AlIn3As3Sb (Pm), neutral antisite As on the Al sublattice (As_Al), supercell of 32 atoms | evGW@r2SCAN | calculated widest DOS gap near the Fermi level EF: 0.718 eV | calculated occupied-unoccupied gap: 0.718 eV
magnesium zinc tin oxide (MgZnSnO4) (Cm), S-on-O substitution (S_O) (site 5 of 6), 1 in every 16 substituted | GW (G0W0 from r2SCAN) (remark: doubtful) | calculated widest DOS gap near the Fermi level EF: 1.661 eV
MgCd5Te6 (P-4m2), I substituting for Te (site 1 of 3), 1 in 12 | PBEsol+D3(BJ) | calculated widest DOS gap near the Fermi level EF: 0.663 eV | calculated occupied-unoccupied gap: 0.000 eV
ZnMgGe3O8 (Cm) | DFT-HSE06 | calculated widest DOS gap near the Fermi level EF: 4.805 eV | calculated occupied-unoccupied gap: 4.805 eV
Mo2SSe2Te (R3m), neutral Te vacancy, 24-atom cell | HISS | calculated widest DOS gap near the Fermi level EF: 0.728 eV | calculated occupied-unoccupied gap: 0.728 eV
Sr2AlNbO6 (Fm-3m) | optB86b-vdW | calculated widest DOS gap near the Fermi level EF: 3.009 eV | calculated occupied-unoccupied gap: 3.009 eV
CdZnSeTe (Pmn21), Ga substituting for Zn, 25% Ga | DFT-r2SCAN | calculated widest DOS gap near the Fermi level EF: 0.385 eV | calculated occupied-unoccupied gap: 0.000 eV
Pb8S5Se3 (P2/m), neutral Pb vacancy (site 3 of 3), 32-atom cell | rSCAN | calculated widest DOS gap near the Fermi level EF: 0.724 eV | calculated occupied-unoccupied gap: 0.000 eV
Ga3AlSb4 (P-4m2), neutral Ga interstitial, 32-atom cell | r2SCAN+D4 | calculated widest DOS gap near the Fermi level EF: 0.653 eV | calculated occupied-unoccupied gap: 0.000 eV
chalcopyrite AlCuSe2, P-on-Se substitution (P_Se), 1 in every 16 substituted | DFT-HSE06 | calculated widest DOS gap near the Fermi level EF: 2.186 eV | calculated occupied-unoccupied gap: 0.000 eV; vs observed: undoped AlCuSe2 (chalcopyrite, I-42d): band gap 2.71 eV
CdHgZn5Te7 (R3m) | DFT-HSE06 | calculated widest DOS gap near the Fermi level EF: 1.315 eV | calculated occupied-unoccupied gap: 1.315 eV
chalcopyrite MgGeP2, Na-on-Mg substitution (Na_Mg), 1 in every 8 substituted | DFT-HSE06 | calculated widest DOS gap near the Fermi level EF: 1.647 eV | calculated occupied-unoccupied gap: 0.000 eV | net μ_spin per cell: 1 μ_B | maximum atom-resolved spin moment: 0.109 μ_B; vs observed: undoped MgGeP2 (sphalerite, F-43m): band gap 2.0 eV